Computed values

With r2SCAN+rVV10, we obtain for the (100) face of spinel CoCr2O4 (Fd-3m, #227) (remark: about 0.6 eV less on a face of like energy) a semilocal electron affinity of 2.79 eV and a semilocal ionisation energy of 4.43 eV. Calculations on the (102) surface of CuZn2AlSe4 (I-42m) with r2SCAN+rVV10 yield a surface energy of 0.62 J/m². Calculations on YRh5 (P6/mmm, #191) with r²SCAN yield an energy of formation of -0.32 eV per atom. With r²SCAN, we obtain for CaYNi (Cmcm) a shear modulus of 19 GPa and a Young's modulus of 48 GPa. Calculations on TeBrCl (P21/c, #14) with r2SCAN+rVV10 yield a density of 4.45 g/cm³, an energy above competing phases of 172 meV/atom and a cohesive energy of 2.10 eV/atom. With r²SCAN, we obtain for Sr16BeZn7P16 (P1, #1) a bulk modulus of 42 GPa. With HSE, we obtain for SrHf(BO3)2 (R-3, #148) a calculated least direct gap of 7.15 eV, a calculated band gap with spin-orbit coupling of 7.03 eV, a density of 5.22 g/cm³ and an energy above competing phases of -15 meV/atom. Calculations on In2O(PO4) (P-1, #2) (ion: Cu, by: interstitial, directions: 1) with HSE06 (on a learned potential's structures, which DFT didn't relax again where its forces were small, with any size correction from that potential's own relaxations, and in HSEsol's lattice) (remark: here with no correction for the supercell's size) yield a migration barrier for interstitial Cu along the easiest path, by HSE06 of 0.772 eV. With HSEsol, we obtain for Pb7CuSn24Te32 (Cm, #8) an energy of formation of -0.30 eV per atom. Calculations on Ho2TeSe2 (Fddd) with r2SCAN+rVV10 (remark: 4f moments left out) yield a net moment of 0.00 μB per atom. Calculations on LiPa3O8 (Pm-3m, #221) with HSE yield a volume of 12.4 Å³ per atom. Calculations on BaMg4Ge2 (P42/mnm) with r²SCAN yield a density of 3.72 g/cm³, an energy above competing phases of 51 meV/atom, a cohesive energy of 2.76 eV/atom and a states at Fermi level of 0.36 per eV per atom. With r2SCAN+U, we obtain for YVO4 (I41/amd, #141) a density of 4.24 g/cm³ and an energy above competing phases of -194 meV/atom. Experiment gives it a density of 4.22 g/cm³ (298 K). Calculations on Ti2Mn3Ge (R-3m, #166) with r²SCAN yield a density of 6.47 g/cm³, an energy above competing phases of 79 meV/atom, a cohesive energy of 4.09 eV/atom and a states at Fermi level of 0.63 per eV per atom. With r2SCAN+rVV10, we obtain for the (0001) face of rhombohedral K2Sn2O3 (R-3m, #166) an ionization potential of 2.90 eV. Calculations on Rb3Ge4 (Immm, #71) with r²SCAN yield a volume of 33.4 Å³ per atom. With r2SCAN+rVV10, we obtain for K3Ag3As2 (R-3m, #166) a net moment of 0.00 μB per atom. With r2SCAN+U, we obtain for Er8Mn3Mo5O28 (C2, #5) a volume of 12.1 Å³ per atom. Calculations on W2C (P-31m, #162) with r²SCAN yield a bulk modulus of 354 GPa. With r²SCAN, we obtain for the (110) face of inverse spinel NiFe2O4 (Imma, #74) (remark: on (110), C next to Fe, H to O) an energy of CH4's fragments side by side in r2SCAN of 0.03 eV. With r2SCAN+rVV10, we obtain for the (101) face of K2TeBr2Cl4 (I4/m, #87) an ionization potential of 6.34 eV. Calculations on Li3MgPt2 (Fmmm, #69) with r2SCAN+rVV10 yield a net moment of 0.00 μB per atom. Calculations on Ta4Ni3 (P6/mmm, #191) with GGA-PBEsol yield a density of 14.88 g/cm³, an energy above competing phases of 54 meV/atom and a states at Fermi level of 0.93 per eV per atom. With HSE, we obtain for Ca2BiO2(AsO4) (Cmc21, #36) a net moment of 0.00 μB per atom. Calculations on ordered Mg0.125Cd0.875O (Cm, #8) with HSE yield a volume of 15.7 Å³ per atom. With r2SCAN+rVV10, we obtain for the (20-1) face of Zn2InBi5 (Cm, #8) a surface energy of 0.44 J/m². With r²SCAN, we obtain for Ca2H3Br (P-3m1, #164) an energy of formation of -1.09 eV per atom. With HSE06 with spin-orbit coupling where it matters, over all directions, we obtain for BaNb2O6 (Pmma) a mean electron mass of 0.66 electron masses. Calculations on MgAl2Te4 (I-4) with r²SCAN yield a density of 4.24 g/cm³, an energy above competing phases of -12 meV/atom and a cohesive energy of 3.28 eV/atom. Calculations on Hf2Ti3Sn5O15 (Pmm2) with r²SCAN yield a net moment of 0.00 μB per atom. Calculations on ordered GeSe0.25S0.75 (P-1, #2) with r²SCAN yield an energy of formation of -0.24 eV per atom. With r2SCAN+rVV10, we obtain for the (10-10) face of La3AgSiS7 (P63, #173) a semilocal electron affinity of 3.69 eV and a semilocal ionisation energy of 5.90 eV.